Q: What does hybrid DFT (HSE06) give for P_Si-O_N in β-N4Si3 in P63/m, no. 176 (charge -1, spin 1/2, on the N site with 3 Si at a mean 1.73 Å, about C1 symmetry, nucleus: P with 2 N at 1.74 to 1.76 Å, part of the defect and with the most spin) (remark: this charge is never the stable one; the isotropic part lacks core polarization)?
A: The isotropic component of the phosphorus-31 hyperfine tensor is 327 MHz and the ³¹P dipolar HFC A_dip (A∥ = A_iso + 2A_dip) is 263 MHz.

Task: estimate the hybrid DFT (HSE06) result for V_P-V_Ga in zincblende GaP in F-43m, no. 216 (charge -3, spin 1/2, about Cs symmetry, nucleus: P with 4 Ga at 2.34 to 2.42 Å, 5.77 Å from the atom with the most spin, mean of 2 alike) (remark: the isotropic part lacks core polarization).
Answer: isotropic component of the phosphorus-31 hyperfine tensor 124 MHz and ³¹P dipolar HFC A_dip (A∥ = A_iso + 2A_dip) 9.91 MHz